DFT results

We ran TM on a neutral Pd vacancy (site 3 of 5) in ZrPd14Au (P4/mmm) (32-atom cell, from the pure elements) (remark: doubtful: it includes the strain energy of another functional's geometry) and found that its formation energy is 2.01 eV.
When a neutral missing Mo atom in LiLa2MoO6 (P2_1/c, No. 14) (40 atoms per supercell, pure elements as reference) is calculated with r2SCAN+D3(BJ) (remark: doubtful: it includes the strain energy of another functional's geometry), the formation energy is 7.23 eV.